Computed values

r2SCAN+rVV10 gives a-HfO2–Al2O3–SiO2–TiO2 (62.9 mol% HfO2, 14.3 mol% Al2O3, 14.9 mol% SiO2, 8 mol% TiO2) (remark: a learned potential made the glass) a harmonic heat capacity (500 K) of 0.436 J/(g K) and a harmonic heat capacity (600 K) of 0.454 J/(g K).
r2SCAN+rVV10 gives a-In2O3-SnO2-Ga2O3 (molar ratio 51.6:38.7:9.7) (remark: a learned potential made the glass) a harmonic heat capacity (500 K) of 0.433 J/(g K) and a harmonic heat capacity (600 K) of 0.446 J/(g K).